Simulation summary

the aqueous reaction CH3C(O)OOH + SiH2F(SiH3) → CH3COOH + SiH2F(OSiH3), undissociated molecules at 1 mol/L in pure water, no explicit solvent by ωB97M-V/C-PCM//B3LYP-D4 (remark: checked against only a few measurements) → Gibbs free energy change for the reaction at 25 °C -539.6 kJ mol⁻¹
a-InGaZnO (In:Ga:Zn = 2:1:1), O atom (bonded to 2 In and 1 Ga; 2.47 Å from the defect) at an O vacancy (charge 0; the missing O was bonded to 1 In and 2 Ga; nearest metals Ga at 1.6 Å, Ga at 1.6 Å, In at 2.1 Å, Zn at 3.2 Å and In at 3.2 Å) by HSE06 on r²SCAN geometries (remark: such values missed their lab check; a learned potential made the glass) → C_Q(¹⁷O) 5.44 MHz
tetragonal Pd2CaGe2 (#139), r2SCAN-relaxed structure by r²SCAN + spin-orbit coupling + Boltzmann transport with a constant relaxation time (remark: the same calculation in r2SCAN missed its lab check on Hall coefficients for a constant mean free path) → ordinary Hall coefficient for B ∥ a and ωcτ ≪ 1 at 295 K (RH < 0 for electrons) 1.69 ×10⁻¹⁰ m³/C, weak-field ordinary Hall constant at 295 K for a c-axis field (positive if hole-like) 0.149 ×10⁻¹⁰ m³/C, ordinary Hall coefficient R0 in the weak-field limit at 295 K, averaged over directions (negative for electron-like carriers) 1.18 ×10⁻¹⁰ m³/C
the gas-phase dissociative electron attachment e⁻ + CClI3 → CClI2 + I⁻ by PBE0-D3(BJ)//ωB97X-D3(BJ) (remark: not checked against measurements) → thermodynamic threshold energy at 0 K -1.46 eV
Cl/RuAl(110) with 1.0 Cl atoms nm⁻² adsorbed on the originally clean surface, reaction Cl(g) → Cl(surface), 1.00 nm^2 surface supercell by rev-vdW-DF2//r²SCAN+rVV10 (remark: r2SCAN+rVV10 missed its lab check; r2SCAN+rVV10's magnetism here may be an artefact) → mean ΔE_rxn from zero up to this coverage -3.68 eV
Si-O bond breaking by F⁻(aq) in SiO2 modeled as a Si(OH)3-OSi(OH)F2 cluster, 3 additional explicit H₂O, etchant at 1 mol L⁻¹, associative reaction path by PBE0-D3(BJ)/SMD//B3LYP-D4 (remark: this method missed its lab check) → Gibbs free energy of the reactant complex relative to the separated reactants at 25 °C -14.9 kJ mol⁻¹, activation free energy from the separated reactants to the first transition state (Si–F bond formation) at 25 °C 29.9 kJ mol⁻¹, ΔG(INT) vs. separated reactants (adduct, 25 °C) 0.5 kJ mol⁻¹, G_rel(TS2) at 25 °C (Si–O bond rupture, isolated reactants = 0) 29.7 kJ mol⁻¹, free energy of the product complex with respect to the isolated reactants at 25 °C -5.5 kJ mol⁻¹
fluorinated wurtzite ZnO(0001), with 5.6 bridging F per nm², after adsorbing 7.4 HF per nm², 1.08 nm² cell by r²SCAN+rVV10 (remark: a rebuilt layer, which a real surface needn't reach; the polar slab has an unscreened field) → modification-induced vacuum level shift, measured against the potential deep inside the slab -0.29 eV
adlayer of iPr-dad on Co/Si-terminated CoSi2(110), 1.62 nm² cell, iPr-dad: 1,4-diisopropyl-1,4-diazabutadiene by rev-vdW-DF2 (remark: not checked against measurements; a forced packing, past saturation) → average adsorption energy per adsorbate at a coverage of 3.1 nm⁻² (negative if bound) -0.66 eV
gaseous NiHCl(CO)3 by ωB97X-D3(BJ) → permanent dipole moment 4.06 D
hexagonal La2O3, B-for-O substitution (B_O), 1a site, nearest neighbours 6 La + 6 O, d_avg = 2.94 Å by G0W0 from r²SCAN + r²SCAN relaxation energies (remark: r2SCAN misplaces the host's 4f levels; the host's gap may be too narrow; not converged with the cell's size; not checked against measurements) → (3−/2−) CTL above the VBM 4.89 eV
elementary step IrCl2* → IrCl* + Cl* on the Si-terminated (011) surface of IrSi (axes b < a < c) by harmonic transition-state theory on rev-vdW-DF2 (remark: this method missed its lab check on barriers; the saddle has no imaginary mode on a rigid slab) → log10 of the forward rate coefficient in s⁻¹ at 200 °C 12.3, log10 of the forward rate coefficient in s⁻¹ at 300 °C 12.4, log10 of the forward rate coefficient in s⁻¹ at 400 °C 12.4, log10(k_rev/s⁻¹) at 300 °C, per site at unit coverages 7.4
reaction HF + GeH3(GeH3) → GeH3F + GeH4 in aqueous solution, undissociated solutes at 1 mol L⁻¹ in pure water, no explicit solvent molecules by LC-ωPBE-D3(BJ)/SMD//B3LYP-D4 (remark: checked against only a few measurements; the continuum hydrates HF too weakly) → Gibbs free energy change for the reaction at 25 °C -24.0 kJ mol⁻¹
the reaction CH3C(N)NCH(CH2)CH2* → CH3C(N)NCH(CH)CH2* + H* on Al/Co-terminated CoAl(110) by rev-vdW-DF2 → TS C···H distance (bond cleavage) 1.72 Å, magnitude of the imaginary frequency at the transition state in the rigid-slab approximation 707 cm-1, net Bader charge of the adsorbate at the transition state -2.60 e, ZPE(TS) − ZPE(reactant state) -0.13 eV
ML MoS2, one impact of a neutral 25 eV Ar atom, incident along the normal, on a line that passes 0.98 Å from S at the top and 1.12 Å from Mo 1.6 Å below the top, slab at 0 K by r²SCAN molecular dynamics (remark: not checked against measurements; one trajectory, not a mean) → E_kin(reflected Ar) 3.82 eV, energy ratio E1/E0 of the scattered Ar projectile 15.3 %, polar exit angle θf of scattered Ar, measured from the normal 4 °, deflection angle of the reflected Ar from its incoming direction 176 °
Cu2O(100) with 5.6×10¹⁴ cm⁻² bridging OH (copper native oxide model), reaction O-H* + RuCpEt(CO)2 → O-Ru(C5H5)(CO)2* + C2H6 (RuCpEt(CO)2 = dicarbonyl(cyclopentadienyl)(ethyl)ruthenium), simulation cell cross-section 1.43 nm² by HSE06-D3(BJ)//r²SCAN+rVV10 (remark: r2SCAN+rVV10 missed its lab check on barriers) → barrier height measured from the adsorbed state 2.11 eV, transition-state energy relative to the separated reactants 1.18 eV
amorphous SiO2 with 4.1 OH per nm², band of the antisymmetric Si-O stretch of O bonded to two Si (mixed with the Si-O stretch of OH bonded to Si; the lower in wavenumber of 2 such; one mode per cell) at the reacting site after the step O-H* + O-SiMe2(NMe2)* → (O)2SiMe2* + HNMe2 (earlier: SiMe2(NMe2)2 binds at O-H and loses NMe2 as HNMe2), 1.5 nm² cell by r²SCAN+rVV10 (remark: one small patch, and a learned potential made the glass; the product may have lower forms) → bond length averaged over the stretching bonds 1.648 Å, k∥ (Cartesian, interatomic, along the bond) 21.9 eV/Å², contribution of the assigned motion to the band 60 %